1. bare TiN(100) versus amorphous Al2O3 with 7.2 OH per nm², initial uptake of MoOCl4 after the inhibitor acetic acid (100 Pa; a layer with a one-molecule gap in each cell wherever it stays), precursor at 10 Pa: transition-state theory on rev-vdW-DF2//r2SCAN+rVV10 (no better than guessing on published processes) (remark: this method missed its lab check on sticking probabilities; first steps on ideal surfaces, not a film's selectivity; one patch of a glass that a learned potential made; the slab has a lower form; this approach missed its lab check on selectivity; uptake on TiN(100) is rough) lg of the uptake rate on TiN(100) relative to that on Al2O3, at 250 °C 13.3